First-principles data

| crystal | case | theory | remark | result |
|---|---|---|---|---|
| silicon monovacancy near the interface of SiO2 with the (110) face of silicon | Δz = 1.0 Å into Si from interface 1, bonded to 1 O, 3 Si | DFT-HSE06 | one site in one model; one charge is only metastable; includes a wider rearrangement of the stack; this method missed its lab check | transition level above valence band of Si (-1/-2) 1.53 eV; transition level below conduction band of Si (-1/-2) -0.41 eV; transition level above valence band of amorphous SiO2 (-1/-2) 5.07 eV; transition level below conduction band of amorphous SiO2 (-1/-2) 2.40 eV |
| O_i near the interfaces of the HfO2/SiO2/Si(001) stack | defect 1.1 Å deep in amorphous SiO2 from its interface (no. 1) with the top surface of (001)-oriented Si, bonding to 2 Si at net charge 0 and 2 Si at -2 | DFT-HSE06 | one site in one model; one charge is only metastable; the defect moves or rebonds away from this site; not converged with the cell's size; its depth differs with its charge; this method missed its lab check | transition level above valence band of Si (0/-1) 5.48 eV; transition level below conduction band of Si (0/-1) -4.35 eV; transition level above valence band of amorphous SiO2 (0/-1) 9.35 eV; transition level below conduction band of amorphous SiO2 (0/-1) -1.88 eV; transition level above valence band of amorphous HfO2 (0/-1) 8.68 eV; transition level below conduction band of amorphous HfO2 (0/-1) -3.12 eV |